formula, symmetry, case, theory, remark, enthalpy relative to the P31c phase [meV atom⁻¹]
beta-Si3N4, P63/m, at 1.5 GPa, optB88-vdW, doubtful: it includes the strain energy of another functional's geometry, -4.440